compound	space group	theory	VRH shear modulus G [GPa]	modulus of elasticity (Hill average) [GPa]	elastic tensor component C11 [GPa]	elastic tensor component C12 [GPa]	elastic tensor component C13 [GPa]	elastic tensor component C33 [GPa]
RuCo2Si6 (ruthenium cobalt silicide)	P-3m1	SevenNet-l3i5 (machine-learned potential)	22.59	64.84	187.9	144.7	152.5	228.5